| compound | case | method | remark | adsorption energy of the reacted state relative to the gas-phase molecule (negative if exothermic) [eV] |
|---|---|---|---|---|
| hexafluoroacetylacetone (enol) adsorbed on bare β-Si3N4(0001) | coverage 0.67 per nm², reacted: split into C5HO2F6 (on N and Si) and H (on N), 1 O-H bond opened | r2SCAN+rVV10 | not checked against measurements; the surface is metastable, as it has a lower form; other products may be lower | -8.07 |
| SiH$_2$I$_2$/Pt(111), clean surface | coverage 0.94 per nm², reacted: split into SiH (on Pt), H (on Pt) and 2 × I (on Pt), 1 Si-H and 2 I-Si bonds opened | vdW-DF2 | the same calculation in r2SCAN+rVV10 missed its lab check | -3.02 |